First-principles data

1. copper germanide [P-6m2, #187]: LAK DOS within ~0.2 eV of EF 0.266 states/eV per atom, Fermi-surface average of vF 10.36 10⁵ m/s
2. yttrium niobate [P-4m2, #115]: MACE-MPA-0 (machine-learned potential) minimum optical phonon frequency ω_min at the Γ point (imaginary modes negative) -182.8 cm-1